formula, symmetry, method, remark, energy of mixing from SrCaO2 and BaSrO2 in the P4/mmm structure [meV/atom]
BaSr3Ca2O6, C2/m, vdW-DF-cx, doubtful: it includes the strain energy of another functional's geometry, 1.167